DFT results

- Pt2ZrAl (space group P63/mmc): r²SCAN mean Bader charge (Pt) -1.95 e, mean Bader charge (Zr) 1.90 e, mean Bader charge (Al) 2.01 e